Calculated properties

cobalt disilicide [#225], iron impurity atoms dissolved, rich limits from the elemental reference phases or the onset of spontaneous vacancy formation, neglecting secondary compound phases | DFT (r2SCAN) (remark: this method missed its lab check; this route is in doubt) | equilibrium activation energy for diffusion by the Co vacancy mechanism, relative to its most stable site (Co-rich limit): 5.62 eV | equilibrium activation energy for diffusion by the Co vacancy mechanism, relative to its most stable site (Si-rich limit): 3.16 eV